DFT results

r²SCAN+D4 predicts that Bi3AsS3 (R3m) has a ΔHf of -0.26 eV atom⁻¹.
G0W0@r²SCAN gives shandite-type Rh3Tl2S2 a hot-electron lifetime at 2 eV (G0W0) of 4.4 fs, a G0W0 electron inelastic scattering length at 2 eV of 2.2 nm, a G0W0 electron inelastic scattering length at 5 eV of 1.35 nm, a hot-hole lifetime at 2 eV (G0W0) of 2.4 fs and a G0W0 hole inelastic mean free path at 2 eV of 0.5 nm.